DFT results

PBEsol run on W_Al substitutional defect at the coincidence-site interface of RuAl(110) and Ta-terminated WC-structured TaN(0001), solute coverage 1 atom per 1.51 nm², 6:10 coincidence cell, 24.7° rotation, TaN strained 1.6% and -0.5% (remark: the same calculation in r2SCAN missed its lab check; an idealized interface, with no sites tried inside the TaN; the conductor would break within itself first) finished: Rice-Wang change in the work of separation per solute atom (negative if embrittling) (solute on the RuAl fracture surface) = -0.23 eV
HSE06 run on monoclinic ZrO2 (P21/c), Cl on O's site next to a vacancy of O, charge 0, spin 1/2, on the O site with 3 Zr at a mean 2.09 Å and the O site with 3 Zr at a mean 2.09 Å, about C1 symmetry, nucleus: Zr with 6 O at 2.03 to 2.32 Å, 4.01 Å from the atom with the most spin (remark: hardly checked against measurements for such a metal; much of the isotropic part may be the PAW potential's error; the isotropic part is numerically unsure by about 3 MHz; the orbital term is left out, and may be large; the isotropic part lacks core polarization) finished: principal ⁹¹Zr hyperfine value (smallest in size) = 13.0 MHz, principal ⁹¹Zr hyperfine value (middle in size) = 15.9 MHz, principal ⁹¹Zr hyperfine value (largest in size) = 20.1 MHz
r²SCAN + T-matrix and Boltzmann transport run on zinc-blende GaAs (F-43m), interstitial Co, charge +1, 2 unpaired electrons, no free-carrier scattering (remark: this method missed its lab check on dopants that give free carriers; the defect's scattering is probably a little low; leaves out scattering by the defect's spin or reorientation) finished: lattice thermal conductivity at 300 K (1e17 defects/cm³) = 42.6 W/(m K), lattice thermal conductivity at 300 K (1e18 defects/cm³) = 42.4 W/(m K), lattice thermal conductivity at 300 K (1e19 defects/cm³) = 40.7 W/(m K), lattice thermal conductivity at 300 K (1e20 defects/cm³) = 31.2 W/(m K), lattice thermal conductivity at 300 K (1e21 defects/cm³) = 15.2 W/(m K)
TASK run on hydrogen at an interstitial site near the junction of monoclinic-phase HfO₂(001) and amorphous SiO₂, site in a-SiO₂ at 0.2 Å from interface no. 2, bound to 1 O in the +2 state and to 1 Hf plus 1 Si in the -1 state (remark: one site in one model; a metastable level in HSE06; includes a wider rearrangement of the stack; its rebonding leaves an atom further out short of a bond; the H stays a proton, with its electrons on the stack's own atoms; the same calculation in HSE06 missed its lab check) finished: transition level above valence band of monoclinic HfO2 (+1/0) = 3.80 eV, transition level above valence band of monoclinic HfO2 (0/-1) = 3.23 eV
HSE06 run on near-interface carbon interstitial in SiO₂/4H-SiC(1-100), 6.2 Å into the 4H-SiC from interface 2, bonded to 1 C + 2 Si at charge +2, bonded to 4 Si at charge -2, Fermi level at the VBM of 4H-SiC, against graphite (remark: one site in one model; not checked against measurements) finished: formation energy (charge +2) = 4.17 eV, formation energy (charge +1) = 4.96 eV, formation energy (charge 0) = 6.48 eV
r²SCAN+rVV10 run on GeSe in the amorphous state, reaction Ge-Ge + NH3 → Ge-NH2 + H-Ge of one molecule with one Ge-Ge bond, at one 2.6 Å bond picked as typical, with the attacked Ge bonded to 3 Se and 1 Ge, and the leaving Ge to 2 Se and 1 Ge at angles of 94° and 103° to the bond, with the molecule beside it, before it reacts (remark: a learned potential made the glass; other bonds change too) finished: distance from the attacked Ge to the leaving Ge = 2.61 Å, distance from the attacked Ge to the molecule's N = 3.90 Å, distance from the molecule's N to the transferred H = 1.02 Å, distance from the leaving Ge to the transferred H = 3.06 Å
r2SCAN run on amorphous indium gallium oxide with an atomic In:Ga ratio of 1:2, In atom (bonded to 5 O and 1 H; to 6 O without the defect; 1.92 Å from the defect) at an O vacancy holding two H (charge 0; as two H on metals; the missing O was bonded to 1 In and 2 Ga; nearest metals Ga at 2.0 Å, Ga at 2.2 Å, In at 2.3 Å, Ga at 2.8 Å and Ga at 3.5 Å) (remark: such values missed their lab check, which had only other elements; a learned potential made the glass; the sign means little, as η is near 1) finished: quadrupole coupling C_Q of ¹¹⁵In = -179 MHz, field-gradient asymmetry η = 0.91
B2GP-PLYP-D3(BJ)//ωB97X-D3(BJ) run on gas-phase ion-pair formation e⁻ + LaH(tBu)2 → LaH(tBu)⁺ (rearranged) + tBu⁻ + e⁻ (remark: not checked against measurements) finished: thermochemical threshold energy at 0 K = 7.44 eV
r2SCAN run on 4H-SiC (P63mc), B on Si's site next to Mg on Si's site, 4H polytype, charge -1, C1 symmetry, atom: the defect's B, with 4 C as neighbours (remark: the ground state's spin is unsure) finished: single-atom (Einstein) wavenumber (stiffest axis, with all other atoms held) = 670 cm-1, single-atom (Einstein) wavenumber (middle axis, with all other atoms held) = 612 cm-1, single-atom (Einstein) wavenumber (softest axis, with all other atoms held) = 531 cm-1
r²SCAN + Landauer transport run on Mo substituting for Al at the Σ5 (210)[001] symmetric tilt grain boundary in CsCl-type RuAl, 0.84 solute atoms per nm² (remark: this method missed its lab check on pure metals' clean boundaries; the solute hardly binds there; the solute's site lies off the boundary plane; may not be converged) finished: specific resistance added to the clean boundary's = 0.13 fΩ m², specific resistance = 1.94 fΩ m², mean electron reflection probability = 72.2 %, Landauer conductance per area = 0.3720 ×10¹⁵ S/m²
ωB97M-V//ωB97X-D3(BJ) run on gas-phase abstraction Co(EtCp)2 + H → Co(cyclo[C(CH2CH2)CHCHCHCH])(EtCp) + H2 (remark: this method missed its lab check on activation energies) finished: activation enthalpy at 298 K (from separated reactants, triplet path) = 39.4 kJ/mol
r²SCAN on r²SCAN+rVV10 geometries run on La₂Si₂O₇ in the amorphous state, reaction Si-O + H2 → Si-H + H-O of one molecule with one Si-O bond, attack at Si 4-fold coordinated by O, leaving O linked to 1 Si and 2 La at 96° and 108° to the reacting bond, one 1.64 Å bond chosen for low product energy (remark: the same calculation in r2SCAN+rVV10 missed its lab check on reaction energies; a learned potential made the glass; other bonds change too; the search is unsure in glasses with a metal) finished: reaction energy (from the free gas and the empty glass, negative if favourable) = 0.50 eV